| formula | space group | case | functional | remark | result |
|---|---|---|---|---|---|
| Zr$_{2}$ZnIn | I4/mmm | - | DFT-PBEsol | - | volume 19.6 Å³ per atom |
| ordered Mg$_{0.5}$Zn$_{0.5}$Te | Pmn2$_{1}$ | - | BLYP | - | volume 33.7 Å³ per atom |
| Sr6SSe3Te2 | C2/m | - | DFT-PBEsol | - | volume 31.3 Å³ per atom |
| LiCu$_{2}$PSe$_{4}$ | I$\bar{4}$2m | - | PET-MAD-S 1.6+D3(BJ) (machine-learned potential) | - | bulk modulus 55 GPa |
| TaWV$_{4}$ | Cmmm | - | HSE12s | doubtful: it relaxed to a cell whose proportions differ from the given one's by over 8% | volume 14.3 Å³ per atom |
| TaAu | Cmcm | lattice parameters set to TaPt values | HSE12s | without LO-TO splitting | highest zone-center phonon 207 cm⁻¹ |
| SrGaBS4 | P4/nbm | - | DFT-PBEsol | - | shear modulus (Hill average) 21.62 GPa; Young's modulus (Hill average) 55.21 GPa; elastic constant C11 62.84 GPa; elastic constant C12 25.72 GPa; elastic constant C13 19.55 GPa |
| cubic double perovskite Ba$_{2}$BiTaO$_{6}$ | - | - | DFT-r2SCAN | - | volume 15.9 Å³ per atom |
| ordered Cs$_{0.5}$Li$_{0.5}$GaS$_{2}$ | I$\bar{4}$ | - | PET-OMAD-S (machine-learned potential) | without LO-TO splitting | highest zone-center phonon 354 cm⁻¹ |
| CsNa2RhCl6 | R-3 | at 6 GPa | DFT-PBEsol | - | static dielectric constant 5.2 |
| CaNiSiGe$_{2}$ | I4mm | lattice parameters set to CaPtSiGe$_{2}$ values | DFT-r2SCAN | - | theoretical band gap 0.00 eV |
| GdNi$_{4}$Sn | Cmmm | - | DFT-r2SCAN | - | lowest optical phonon at the zone centre (negative if imaginary) 84.01 cm⁻¹ |